Calculated properties

1. Al₂BP₃ (P3m1, No. 156), under an applied pressure of 4.5 GPa: GGA-PBEsol lowest optical phonon at the zone centre (negative if imaginary) 78.61 cm⁻¹, mean lattice thermal conductivity at 300 K 35.21 W/(m K), lattice thermal conductivity across the c axis at 300 K 37.89 W/(m K), lattice thermal conductivity along the c axis at 300 K 29.85 W/(m K), mean lattice thermal conductivity at 300 K with a single isotope of each element 35.41 W/(m K)
2. TaVGe₂Si₂ (Amm2, No. 38): PET-MAD-S 1.6 (machine-learned potential) (remark: without LO-TO splitting) highest zone-center phonon frequency 317 cm-1
3. MgIr4Zn2Ga (P4/mmm): HSE formation energy -0.41 eV/atom
4. KInAg₂F₄ (Pm, No. 6): GGA-PBEsol density 5.682 g/cm³, mean distance to the nearest neighbour 2.217 Å, lattice constant a 5.799 Å, lattice constant b 3.492 Å, lattice constant c 6.464 Å, β of the conventional cell 95.71 °